{"formula": "cubic perovskite potassium magnesium hydride", "case": "neutral magnesium vacancy, 40-site supercell", "xc": "WC", "remark": "doubtful: the moment doesn't fit the electron count, so bands are partly filled on this k-mesh", "total spin magnetic moment of the cell [Bohr magnetons]": 0.918, "largest on-site spin moment [Bohr magnetons]": 0.040}
{"formula": "W2SSe3", "sg": "P-6m2, no. 187", "case": "iodine substituting for selenium (site 3 of 3), site fraction 1/18", "xc": "PBE+D3(BJ)", "remark": "doubtful", "total spin magnetic moment of the cell [Bohr magnetons]": 0.190, "largest on-site spin moment [Bohr magnetons]": 0.030}
{"formula": "K2MgZnF6", "sg": "Fm-3m", "case": "Tl substituting for Mg, 14.3% Tl", "xc": "WC", "total spin magnetic moment of the cell [Bohr magnetons]": 1, "largest on-site spin moment [Bohr magnetons]": 0.373}
{"formula": "Al5P4As", "sg": "Cm, no. 8", "case": "neutral phosphorus vacancy (site 1 of 2), 30-site supercell", "xc": "PBE+D3", "total spin magnetic moment of the cell [Bohr magnetons]": 1, "largest on-site spin moment [Bohr magnetons]": 0.182}
{"formula": "molybdenum tungsten selenide MoWSe4", "sg": "P-3m1, no. 164", "case": "antimony substituting for selenium (site 2 of 4), site fraction 1/24", "xc": "DFT (LDA)", "remark": "doubtful", "total spin magnetic moment of the cell [Bohr magnetons]": 0.002, "largest on-site spin moment [Bohr magnetons]": 0.001}
{"formula": "ScLaSi2O7", "sg": "C2, no. 5", "case": "nitrogen substituting for oxygen (site 3 of 4), 14.3% N substitution", "xc": "DFT-r2SCAN", "total spin magnetic moment of the cell [Bohr magnetons]": 1}
{"formula": "HfSiC2", "sg": "P3m1, no. 156", "case": "antimony substituting for silicon (site 2 of 2), site fraction 1/8", "xc": "rSCAN", "total spin magnetic moment of the cell [Bohr magnetons]": 1, "largest on-site spin moment [Bohr magnetons]": 0.087}
{"formula": "HfMgSi2O7", "sg": "C2, no. 5", "case": "gallium substituting for silicon, site fraction 1/6", "xc": "DFT-PBEsol", "total spin magnetic moment of the cell [Bohr magnetons]": 0.998, "largest on-site spin moment [Bohr magnetons]": 0.135}
{"formula": "yttrium indium aluminum nitride YInAlN3", "sg": "P3m1, no. 156", "case": "neutral aluminum vacancy, 24-site supercell", "xc": "AM05", "remark": "doubtful: the moment doesn't fit the electron count, so bands are partly filled on this k-mesh", "total spin magnetic moment of the cell [Bohr magnetons]": 1.571, "largest on-site spin moment [Bohr magnetons]": 0.418}
{"formula": "magnesium lead tin oxide MgPbSn2O6", "sg": "R3, no. 146", "case": "nitrogen substituting for oxygen (3-fold site), site fraction 1/18", "xc": "DFT-PBE", "total spin magnetic moment of the cell [Bohr magnetons]": 1, "largest on-site spin moment [Bohr magnetons]": 0.253}
{"formula": "YScF6", "sg": "Fm-3m", "case": "Zr substituting for Y, 1 in 4", "xc": "DFT-PBE", "total spin magnetic moment of the cell [Bohr magnetons]": 1, "largest on-site spin moment [Bohr magnetons]": 0.475}
{"formula": "YCu2Er", "sg": "Fm-3m", "case": "Li substituting for Cu, 1 in 16", "xc": "DFT-PBEsol", "remark": "doubtful", "total spin magnetic moment of the cell [Bohr magnetons]": 20.14}
{"formula": "L12 NiPt3", "sg": "Pm-3m", "case": "Ru substituting for Ni, 1 in 8", "xc": "r2SCAN+rVV10", "remark": "doubtful", "total spin magnetic moment of the cell [Bohr magnetons]": 13.93}
{"formula": "AlTaN2O", "sg": "Cc", "case": "W substituting for Ta, 1 in 6", "xc": "DFT-PBE", "total spin magnetic moment of the cell [Bohr magnetons]": 1, "largest on-site spin moment [Bohr magnetons]": 0.224}
{"formula": "InGaAlAs3", "sg": "P3m1", "case": "Si substituting for Al, 25% Si", "xc": "DFT-PBEsol", "remark": "doubtful", "total spin magnetic moment of the cell [Bohr magnetons]": 0.326, "largest on-site spin moment [Bohr magnetons]": 0.036}
{"formula": "copper gallium indium oxide Cu2GaInO4", "sg": "P-3m1, no. 164", "case": "neutral gallium vacancy, 32-site supercell", "xc": "DFT-r2SCAN", "total spin magnetic moment of the cell [Bohr magnetons]": 3, "largest on-site spin moment [Bohr magnetons]": 0.240}